First-principles data

According to DFT (PBE), ordered Na0.5Li0.5BO2 (No. 82) (uniaxial ε_[110] = -3.6%, ε⊥ = 0) has a directional harmonic mean hole mass ⟨1/mh*⟩⁻¹ of 3.760 m0, a strain-induced change in total energy of 9.270 meV per atom and a uniaxial normal stress (compression negative) of -9.574 GPa.

At the DFT (PBE) level, Ta2NbVO10 (Pmm2) shows a directional harmonic mean hole mass ⟨1/mh*⟩⁻¹ of 2.301 m0.

At the BLYP level, ordered Mg0.2Zn0.8S (No. 160) (external pressure of 4 GPa) shows a directional harmonic mean hole mass ⟨1/mh*⟩⁻¹ of 0.450 m0.

At the r2SCAN+D4 level, demicheleite-(Br) (BiSBr) (No. 62) (+2% equibiaxial strain in (010)) (remark: doubtful) shows a directional harmonic mean hole mass ⟨1/mh*⟩⁻¹ of 1.388 m0.

According to AM05, ordered Sn0.1Si0.4Ge0.5 (No. 82) (-1% [001] uniaxial strain) has a directional harmonic mean hole mass ⟨1/mh*⟩⁻¹ of 0.143 m0.

According to DFT (PBE), AgAlO2 (No. 160) (remark: doubtful) has a directional harmonic mean hole mass ⟨1/mh*⟩⁻¹ of 1.387 m0.

At the PBE+D3(BJ) level, ice VIII (H2O) shows a directional harmonic mean hole mass ⟨1/mh*⟩⁻¹ of 3.528 m0.

At the DFT (PBEsol) level, Sc2GaAlN4 (I4/mmm) shows a directional harmonic mean hole mass ⟨1/mh*⟩⁻¹ of 0.377 m0 and a total-energy difference E − E(ordered P4/mmm) of -38.94 meV per atom.

According to mBJ, ScPb2TaO6 (Pmm2) (-1% uniaxial strain along [100]) (remark: doubtful) has a directional harmonic mean hole mass ⟨1/mh*⟩⁻¹ of 0.648 m0.

At the DFT (PBE) level, ordered Cd0.5Zn0.5Te (No. 115) (+0.8% [001] uniaxial strain) shows a directional harmonic mean hole mass ⟨1/mh*⟩⁻¹ of 0.149 m0, a strain-induced change in total energy of 0.154 meV per atom and a uniaxial normal stress (compression negative) of 0.249 GPa.

According to GFN1-xTB (tight binding), ordered W0.25Mo0.75S1.25Se0.75 (No. 8) (+0.8% equibiaxial strain in (100)) has a directional harmonic mean hole mass ⟨1/mh*⟩⁻¹ of 1.345 m0.

According to DFT (PBE), Sc2YAlO6 (No. 146) (remark: doubtful) has a directional harmonic mean hole mass ⟨1/mh*⟩⁻¹ of 1.918 m0.

According to DFT (PBE), MnAl2Te4 (No. 121) (+1.8% shear, axes [001] and [100]) has a directional harmonic mean hole mass ⟨1/mh*⟩⁻¹ of 0.708 m0, a maximum spin magnetic moment on a single atom of 4.056 Bohr magnetons, a strain-induced change in total energy of 0.555 meV per atom and a tangential stress of 0.308 GPa.

At the PBE+SOC level, K5NaS3 (P-62m) (remark: doubtful) shows a directional harmonic mean hole mass ⟨1/mh*⟩⁻¹ of 0.918 m0.

According to PBEsol+U, a free-standing 2D crystal of ordered W0.5Mo0.5O3 has a directional harmonic mean hole mass ⟨1/mh*⟩⁻¹ of 1.221 m0.

At the GFN1-xTB (tight binding) level, HfSi6C7 (No. 160) shows a directional harmonic mean hole mass ⟨1/mh*⟩⁻¹ of 2.006 m0.

According to DFT (PBEsol), La3Ti2N3O4 (No. 119) (-1.5% equibiaxial strain in (001)) has a directional harmonic mean hole mass ⟨1/mh*⟩⁻¹ of 0.592 m0, a strain-induced change in total energy of 6.163 meV per atom and an average in-plane stress (tensile positive) of -4.958 GPa.

At the DFT (PBEsol) level, Ca2LaNbO6 (No. 25) (remark: doubtful) shows a directional harmonic mean hole mass ⟨1/mh*⟩⁻¹ of 2.886 m0.

At the DFT (r2SCAN) level, HfGe2SiO8 (No. 156) shows a directional harmonic mean hole mass ⟨1/mh*⟩⁻¹ of 1.880 m0.

At the DFT (PBE) level, Cd2SeS (Pmn21) (+1.5% biaxial strain in the (001) plane) shows a directional harmonic mean hole mass ⟨1/mh*⟩⁻¹ of 0.214 m0, a strain-induced change in total energy of 1.492 meV per atom and an average in-plane stress (tensile positive) of 0.637 GPa.

At the DFT-LDA level, hexagonal LiO (No. 194) (-0.75% equibiaxial strain in (0001)) (remark: doubtful) shows a directional harmonic mean hole mass ⟨1/mh*⟩⁻¹ of 2.712 m0.

According to DFT-LDA, ordered Sc0.5In0.5N (No. 166) has a directional harmonic mean hole mass ⟨1/mh*⟩⁻¹ of 0.397 m0.

According to DFT-LDA, ordered Mg0.5Zn0.5O (No. 156) (+1% equibiaxial strain in (0001)) (remark: doubtful) has a directional harmonic mean hole mass ⟨1/mh*⟩⁻¹ of 0.736 m0.

According to vdW-DF-cx, K2NiF4-type Ca2SiO4 has a directional harmonic mean hole mass ⟨1/mh*⟩⁻¹ of 1.150 m0.